CaMo5O8 [P21/c, monoclinic], neutral vacancy on the Mo sublattice by DFT (r2SCAN) => change in total supercell magnetisation on introducing a vacancy 0.00 Bohr magnetons
La2GaP [Cmcm, orthorhombic], neutral vacancy on the Ga sublattice by DFT (r2SCAN) => change in total supercell magnetisation on introducing a vacancy 0.00 Bohr magnetons